Simulation summary

diplatinum silicide (I4/mmm, #139), tensile loading in the [110] direction, uniaxial stress state by r²SCAN -> d(Pt–Pt) (most elongated Pt–Pt bond, tensile strain ε = 0%) 2.788 Å, d(Pt–Pt) (most elongated Pt–Pt bond, tensile strain ε = 1%) 2.816 Å, d(Pt–Pt) (most elongated Pt–Pt bond, tensile strain ε = 1.75%) 2.837 Å, d(Pt–Pt) (most elongated Pt–Pt bond, tensile strain ε = 2.1%) 2.848 Å
F at the Σ5 (310)[001] symmetric tilt grain boundary in fcc Rh, substituting for Rh 0.2 Å from the boundary plane, one solute atom per 0.91 nm² by r²SCAN (remark: this method missed its lab check) -> impurity segregation energy with respect to the substitutional position in bulk Rh (negative = attractive) -1.35 eV
B substituting for Si at the metastable form of the coincidence interface of C54 TiSi2(001) with N-terminated wurtzite AlN(000-1), interfacial area of 0.79 nm² per solute, 4:9 surface-cell matching, rotated 0.1°, strains of 2.5% and 1.9% applied to AlN, a the shortest and c the longest lattice axis by r²SCAN (remark: this method missed its lab check; an idealized interface, with no sites tried inside the AlN; the clean interface may be only metastable; the conductor would break within itself first) -> change in Griffith work of interfacial separation per solute atom (Rice-Wang, negative if embrittling), solute on the TiSi₂ fracture surface -0.27 eV, ΔW_sep (solute on the TiSi₂ fracture surface) -0.06 J m⁻²
amorphous Ga-Zn oxide (Ga:Zn = 1:1), O atom (bonded to 3 Ga at 1.84 to 1.96 Å), defect-free, quenched sample 2 by LAK on r²SCAN geometries (remark: such values missed their lab check; a learned potential made the glass) -> NQCC C_Q for ¹⁷O 3.68 MHz
a-In-Zn-O (cation ratio In:Zn = 2:1), In atom (neighbours O at 2.05, 2.08, 2.16, 2.17 and 2.28 Å; nearest metal Zn at 3.07 Å; 2.37 Å from the defect) at interstitial H (charge +1; as a hydroxyl; nearest metals In at 2.4 Å, In at 2.7 Å, In at 2.8 Å, In at 2.9 Å and In at 3.3 Å) by r²SCAN ΔSCF (remark: not checked against measurements; a learned potential made the glass; without the cell's charged background, about 0.2 eV higher per unit of positive charge) -> indium 3d core-level binding energy minus its mean value in the film without defects 0.18 eV
COOH* → COH* + O* on Ru(10-15) by harmonic transition-state theory on optB88-vdW//rev-vdW-DF2 (remark: the same calculation in rev-vdW-DF2 missed its lab check on barriers) -> log10(k_f/s⁻¹) at 200 °C 2.2, log10(k_f/s⁻¹) at 300 °C 4.0, log10(k_f/s⁻¹) at 400 °C 5.2, log10 of the site-normalized backward rate constant in s⁻¹ at unit coverages, 300 °C -0.9
ClF on clean Cu(111), coverage 1.14 per nm², reacted: split into F (on Cu) and Cl (on Cu), 1 Cl-F bond opened by r²SCAN+rVV10 -> shortest Cl_ads–Cu_surf bond distance 2.34 Å, shortest F_ads–Cu_surf bond distance 2.04 Å
cobalt disilicide (Fm-3m, #225), suspended (100)-oriented film, 0.71 nm in thickness,, thickness 5 atomic layers, two Si-terminated surfaces, plus an ordered top-side H adlayer, areal density 7.1 at./nm² by PBEsol on rescaled r²SCAN geometries (remark: not checked against measurements) -> surface binding energy per adsorbed H atom with respect to ½ H₂ (negative if favourable, not ZPE-corrected) -0.60 eV
non-crystalline Ga₂O₃, O atom (bonded to 3 Ga at 1.84 to 1.91 Å) (the lower in coupling of 2 such), pristine, quenched model 1 by r²SCAN (remark: such values missed their lab check; a learned potential made the glass) -> NQCC C_Q for ¹⁷O 4.57 MHz, electric-field-gradient (EFG) asymmetry η 0.71
gas-phase reaction Sn(NEt2)2 → SnH(NEt2) + EtN=CHMe by transition-state theory on ωB97M(2)//PBE0-D3(BJ) (remark: not checked against measurements) -> lg(k∞/s⁻¹) at T = 200 °C -0.8, lg(k∞/s⁻¹) at T = 300 °C 1.7, lg(k∞/s⁻¹) at T = 400 °C 3.4
the Si adatom on Si-terminated MnP-type PdSi(011), ideal cut, lowest-energy termination by GGA-PBEsol (remark: the same calculation in r2SCAN missed its lab check on pure metals' adatoms; this ideal face wouldn't be stable in equilibrium) -> E_m (∥ [100]) 0.59 eV, activation energy Q for [100] diffusion, formation plus migration, at exact stoichiometry and 300 °C 0.80 eV, barrier height for migration crosswise to [100] 0.59 eV, Q_⊥ (E_f + E_m) for diffusion perpendicular to [100], stoichiometric crystal at 300 °C 0.79 eV
otherwise H-covered Si(001)-2×1, reaction SiHCl3(g) → SiHCl2* + Cl* (dissociative adsorption; SiHCl2 goes to the Ge atom and Cl to the Si atom) at the two atoms of one dimer (bare Si and bare Ge), 2.36 nm² cell by transition-state theory on ωB97M-V//r²SCAN+rVV10 (remark: r2SCAN+rVV10 missed its lab check on barriers) -> log10[k(800 °C)/s⁻¹], starting from the adsorbed state 10.4, log10[k(1000 °C)/s⁻¹], starting from the adsorbed state 10.6
gas-phase dissociation FCO⁻ (much stretched) → CO + F⁻ by ωB97M-V//ωB97X-D3(BJ) (remark: not checked against measurements) -> dissociation energy at 0 K 0.52 eV
rhodium aluminide (Pm-3m, #221), stoichiometric compound by RPBE + transition-state theory with r²SCAN vibrations (remark: the same calculation in r2SCAN missed its lab check on diffusion in compounds; a lower path may exist) -> local Arrhenius slope −k_B ∂ln D/∂(1/T) at 300 °C for net-transport, non-tracer D of whole formula units 3.51 eV, log10 of the mass-transport (not tracer) diffusion coefficient of whole formula units in cm²/s at 100 °C -49.3, log10 of the mass-transport (not tracer) diffusion coefficient of whole formula units in cm²/s at 300 °C -32.8, log10 of the mass-transport (not tracer) diffusion coefficient of whole formula units in cm²/s at 400 °C -28.2
aqueous cleavage of the Si-O bond of Si(CH3)3-OSi(OH)3 (a cluster model of a silylated oxide or low-k film) by HF2⁻ with NH4⁺, adduct-free direct pathway, 1 M etchant as a preformed complex, 3 added explicit waters by ωB97M-V/SMD//B3LYP-D4 (remark: this method missed its lab check) -> in vacuo electronic energy contribution to the free energy of activation at 25 °C 142.6 kJ/mol, solvation part of ΔG_act (continuum model, T = 25 °C) -113.3 kJ/mol, ZPE contribution to ΔG‡ at 25 °C 1.6 kJ/mol, thermal enthalpy contribution to the Gibbs free energy of activation at 25 °C 4.3 kJ/mol, entropic component of the activation free energy (−TΔS, 25 °C) 42.1 kJ/mol
amorphous In-Ga oxide (In:Ga = 3:1), H atom (neighbours Ga at 1.59 Å (which has 3 O); nearest O at 2.67 and 2.70 Å) at an O vacancy holding one H (charge +1; as H on metal; the missing O was bonded to 3 In and 1 Ga; nearest metals Ga at 1.8 Å, In at 2.3 Å, In at 2.4 Å, In at 2.8 Å and In at 3.7 Å) by LAK on r²SCAN geometries (remark: such values missed their lab check, which had only other elements; a learned potential made the glass) -> quadrupolar coupling C_Q(²H) 0.076 MHz, electric-field-gradient (EFG) asymmetry η 0.05
bare Ge(100), with buckled dimers (p(2×2)), F atom (bonded to Ge of the surface; F-surface Ge 1.76 Å) of reacted XeF2 (split into Xe (with no bond to the surface) and 2 × F (on Ge)), coverage 0.78 per nm² by r²SCAN+rVV10 (remark: other products may be lower) -> height z (z = 0 at the top heavy atom of the adsorbate-free surface) 1.2 Å
C6* ring-to-chain transformation on the Al-terminated (100) surface of RuAl, chain-C6: a chain of bare carbon atoms, ring-C6: a ring of bare carbon atoms by optB88-vdW//rev-vdW-DF2 (remark: not checked against measurements) -> reaction energy at infinite separation of the adsorbed species -1.85 eV
monolayer of MoS2, with one top S in 16 missing, recoil ejection of S from the surface, S recoil perpendicular to and away from the surface, outermost site, 3 S–Mo surface bonds, cell area 1.40 nm², 0 K by r²SCAN molecular dynamics (remark: not checked against measurements; from the kinematics of one elastic head-on hit from behind, so not a sputtering threshold) -> He ion energy required to give the threshold recoil in a head-on elastic collision 16.3 eV, Ne ion energy required to give the threshold recoil in a head-on elastic collision 6.78 eV, Ar ion energy required to give the threshold recoil in a head-on elastic collision 6.51 eV, Kr ion energy required to give the threshold recoil in a head-on elastic collision 8.03 eV, Xe ion energy required to give the threshold recoil in a head-on elastic collision 10.2 eV, electron energy E_e required to produce the threshold recoil in a head-on elastic collision 86.6 keV
epitaxial Ni strained to the in-plane lattice of Ag(100), 2 ML by r²SCAN+rVV10 -> work function 4.67 eV, shortest distance between the first layer and substrate Ag atoms 2.69 Å, Bader charge q per atom, first atomic layer -0.01 e, magnitude of the Hirshfeld spin moment per top-layer atom 0.90 Bohr magnetons, top-layer ε_d relative to E_F -1.57 eV
RuCp2 adsorbed on θ-TaN(0001), with a full layer of NH in the places of the next N, molecularly adsorbed at 1.12 per nm² by r²SCAN+rVV10 (remark: an idealized termination) -> net atoms-in-molecules (Bader) charge on the adsorbate -0.01 e, adsorbate-induced work function change -0.05 eV
a-HfO₂ with an OH site density of 6.7 sites/nm², HfI4 adsorbed on a full inhibitor layer of trimethoxy(propyl)silane (bound by Si(nPr)(OMe)3 + H* → SiC5H13O2* + CH4O; 2.5 per nm²), less one molecule per cell,, in-plane cell area 1.19 nm² by HSE06-D3(BJ)//r²SCAN+rVV10 (remark: not checked against measurements; includes a rearrangement of the surface; one patch of a glass that a learned potential made) -> adsorption energy for molecular (undissociated) adsorption, negative if favorable -1.87 eV
the gas-phase dissociative electron attachment e⁻ + AlMe2(OAc) → AlMe2⁻ + OAc by PBE0-D3(BJ)//ωB97X-D3(BJ) (remark: not checked against measurements) -> thermodynamic energy threshold E_thr at 0 K 4.94 eV
gallium phosphide (P6₃mc, #186), I1-type BSF on (0001) by r²SCAN (remark: not checked against measurements) -> fault energy per unit area -27.4 mJ/m², unrelaxed fault energy -26.4 mJ/m²
bilayer-stepped 4H-SiC(000-1), otherwise H-saturated, reaction H(g) + CH3* → CH2* + H2(g) (abstraction by a radical) at a surface Si atom at a step's edge, H bonded to a neighbouring Si, A = 2.62 nm² per cell by r²SCAN+rVV10 (remark: this method missed its lab check on barriers; a barrierless path may exist) -> activation barrier from the adsorbed state 0.17 eV, apparent activation energy (TS relative to the separated reactants) 0.09 eV, E_a,rev (from adsorbed products) 0.44 eV, effective energy barrier including the desorption step (largest climb from any state to any later state) 0.17 eV
thermal ALD of Mo on Mo(321) from MoH2Cp2, then O2, doses: 10 Pa for 2 s then 100 Pa for 10 s, with 5 s purges by a mean-field microkinetic model on r²SCAN+rVV10//rev-vdW-DF2 (worse than guessing on published processes) (remark: this model missed its lab check; every site acts as a step edge in the model; the precursor already loosens a ligand as it lands; the model has no sink for the precursor's carbon, so any that stays limits growth; no sign that the precursor is stable; saturation is unsure, as dense layers rebuild the surface) -> upper temperature limit of the ALD window (scanned from 50 to 400 °C) 400 °C
non-crystalline InGaZnO₄, In atom (bonded to 5 O; 3.88 Å from the defect) at interstitial H (charge -1; as H on metal; nearest metals Ga at 1.6 Å, Zn at 1.8 Å, Zn at 2.9 Å, Ga at 3.1 Å and Zn at 3.5 Å) by r²SCAN (remark: such values missed their lab check, which had only other elements; a learned potential made the glass; usually not the lowest form at this charge; includes a lasting rearrangement of the glass) -> indium-115 quadrupolar coupling C_Q 249 MHz, electric-field-gradient (EFG) asymmetry η 0.75
the gas-phase dissociative electron attachment e⁻ + nHexNH2 → CH3CH2CH2CH2CH2CH2 + NH2⁻, parent molecule: hexylamine by CCSD(T)//ωB97X-D3(BJ) (remark: not checked against measurements) -> thermodynamic energy threshold E_thr at 0 K 2.88 eV
polar orthorhombic (Pca21) ZrO2 with Al on 6.25% of the cation sites and compensating vacancies on 1.56% of the O sites, clamped to the polar phase's (111) plane at 0% biaxial strain, in its own lowest orientation, one quasi-random Zr30Al2O63 cell by r²SCAN (remark: not checked against measurements) -> energy relative to the polar orthorhombic Pca2_1 film 0.0 meV per formula unit
Ti₃B₄ (Immm, #71) by r²SCAN + SOC (remark: not checked against measurements) -> ρλ along the a axis at constant λ 8.60 ×10⁻¹⁶ Ω m², ρ₀λ product along b (constant mean free path approximation) 19.6 ×10⁻¹⁶ Ω m², resistivity–mean free path product for transport along c, constant-λ approximation 21.4 ×10⁻¹⁶ Ω m², ρλ averaged over directions at constant λ 14.0 ×10⁻¹⁶ Ω m²
Ag at the coincidence interface of Cu(111) with Ta-terminated WC-type TaN(0001), substituting for Cu 1.1 Å from the interface plane, one solute atom per 0.66 nm², matched at 4:3 surface cells, rotated by 30°, TaN strained by -0.6% and -0.6% by r²SCAN (remark: not checked against measurements; an idealized interface, with no sites tried inside the TaN) -> impurity segregation energy with respect to the substitutional position in bulk Cu (negative = attractive) 0.25 eV
polar orthorhombic (Pca21) ZrO₂ with Ga on 3.12% of the cation sites and Nb on 3.12% of the cation sites, unstressed, one Zr₃₀GaNbO₆₄ SQS, +P to −P along the lowest unconstrained path located, 32 f.u. switched by LDA (remark: not checked against measurements) -> activation barrier for ferroelectric switching 18.5 meV per formula unit